IrPt7 [Fm-3m], neutral Pt-on-Ir antisite, 32-atom cell, Ir-rich; HSE06 (remark: doubtful: it includes the strain energy of another functional's geometry); defect formation enthalpy ΔH_f: -0.64 eV
Au2In (100) surface [Cmc21], slab thickness = 6.6 Å; vdW-DF-cx (remark: doubtful: it includes the strain energy of another functional's geometry); surface energy γ: 1.21 J m⁻²
Ru3PtPd2Si3 [Pm], neutral ruthenium vacancy (next to 3 Pd, 2 Pt, 3 Ru and 5 Si), supercell of 36 atoms; r²SCAN; near-Fermi-level density of states (DOS, window half-width ≈ 0.4 eV): 0.604 states/eV per atom
TaPd [P4/nmm], sodium-on-tantalum substitution, site fraction 1/16; HSE06; substitution energy: 2.47 eV
wurtz-stannite MgCu2SiS4, iron-on-magnesium substitution, site fraction 1/4; BEEF-vdW; computed maximum gap around the Fermi energy: 0.433 eV; computed occupied-unoccupied gap: 0.433 eV; vs measured: undoped MgCu2SiS4 (orthorhombic, Pmn21): band gap = 3.2 eV
Pt3B2 (10-10) surface [R-3c], slab thickness = 6.8 Å; r²SCAN+SOC; near-Fermi-level density of states (DOS, window half-width ≈ 0.2 eV): 0.379 states/eV per atom
Mn2NiO8 [P-3], 2D sheet, 3L; r²SCAN; electron affinity (EA): 7.13 eV
GeAs2Te4 [R-3m], 2D sheet, 2L; rVV10; valence band maximum below the vacuum level: 4.93 eV
CaPS3 [R-3]; rVV10 (remark: without LO-TO splitting); highest phonon wavenumber at q = 0 (without LO–TO splitting): 534 cm-1
AlB2-type MgB2 [P6/mmm]; r²SCAN+SOC; near-Fermi-level density of states (DOS, window half-width ≈ 0.4 eV): 0.221 states/eV per atom
In3AlAs4 [P3m1], (11-20) surface, 6.3 Å film; PET-OMAD-S (machine-learned potential); surface energy γ: 0.53 J m⁻²
FeCoGa2 [P4/mmm], neutral gallium vacancy, 32 atoms per supercell, pure elements as reference; GGA-PBEsol; defect formation enthalpy ΔH_f: 2.54 eV
SrCa3Mg [Pm-3m]; r²SCAN; near-Fermi-level density of states (DOS, window half-width ≈ 0.4 eV): 0.996 states/eV per atom
Hf2Ti2BiSb [I4mm]; GGA-PBEsol; near-Fermi-level density of states (DOS, window half-width ≈ 0.2 eV): 0.608 states/eV per atom
PtAu3 [Pmm2]; AM05; near-Fermi-level density of states (DOS, window half-width ≈ 0.4 eV): 0.451 states/eV per atom
CoPdNi2 (11-20) surface [P-6m2], slab thickness = 5.1 Å; EAM (force field); surface energy γ: 1.87 J m⁻²